Computed values

a shorted capacitor of polar (Pca21) ZrO2 (001) between Ti-ended TiC(111) electrodes, 8 cation planes thick, rock-salt TiC strained to fit the film, abrupt single-domain model, polarization counted from cubic fluorite, at the interface that the polarization points toward
functional: r2SCAN+rVV10
remark: not checked against measurements; the film became distorted at an interface; the film reconstructed here
areal density of O(film)–Ti(electrode) contacts: 22.5 per nm²
shortest O(film)–Ti(electrode) distance: 2.10 Å
average O(film)–Ti(electrode) contact distance: 2.21 Å
areal density of Zr(film)–Ti(electrode) contacts: 23.8 per nm²
shortest Zr(film)–Ti(electrode) distance: 2.93 Å
average Zr(film)–Ti(electrode) contact distance: 3.32 Å